DFT results

DFT-LDA predicts that Fe3Co (space group P4/mmm) has a mean density of states in a window of roughly ±0.2 eV centred on EF of 0.732 states/eV per atom, an average vF of 3.207 10⁵ m/s, a spin polarisation near the Fermi level of 13.88 % and a largest local magnetic moment (spin contribution) of 2.466 Bohr magnetons.
rev-vdW-DF2 gives C3 Ge1 Si3 Sn1 (space group P3m1, #156) (at a pressure of 1 GPa) a cell volume per atom of 14.1 Å³ per atom.
PET-OMat-S (machine-learned potential) predicts that Pt1 Si4 V3 (space group Pm, #6) has a cell volume per atom of 13.6 Å³ per atom.
DFT (PBE) gives ThCr2Si2-type BaCo2As2 (space group I4/mmm) (spins ferromagnetic) a ΔEf of -0.63 eV per atom.
DFT (PBEsol) gives Sr2Zn3As2O2 (space group I4/mmm) (remark: without LO-TO splitting) a maximum zone-center phonon frequency (no LO-TO splitting) of 479 cm^-1.
DFT (r2SCAN) predicts that zinc-blende BeO ((111) biaxial strain, ε = -1.6%) has a calculated band gap Eg of 7.78 eV. Measurements on unstrained BeO (P63mc) find a band gap of 10.6 eV.
PBE+D3(BJ) gives ordered AlAs0.5P0.5 (space group P-4m2, #115) (uniaxially strained by -1.5% along [001]) a cell volume per atom of 21.3 Å³ per atom.
DFT (PBE) predicts that F1 O2 Ta1 (space group P4_2/mmc, #131) (at a pressure of 4.5 GPa) has a calculated band gap Eg of 2.12 eV. In the lab, F1 O2 Ta1 (Pm-3m) at ambient pressure shows an optical gap of 4.1 eV (powder, diffuse reflectance).
DFT (PBE) gives Co1 Mg1 O6 Ti2 (space group R3, #146) (remark: doubtful) a calculated band gap Eg of 0.51 eV.
PBE+U predicts that Cu2 F7 Mn1 Tl1 (space group C2/c, #15) has a ΔEf of -2.20 eV per atom.
DFT (r2SCAN) gives Ba1 Bi2 (space group Cmcm, #63) a mass per unit volume of 8.142 g/cm^3, a ⟨dNN⟩ of 3.375 Å, a cell length a of 5.096 Å, a b lattice parameter of 19.23 Å, a c lattice constant of 4.623 Å and a mean Ba-site bond distance (CN = 12) of 3.859 Å.
PBE+D3 predicts that Ga2 In1 N3 (space group P6_3mc, #186) ((0001) biaxial strain, ε = -1.5%) has a conduction-band effective mass of 0.08 m_0.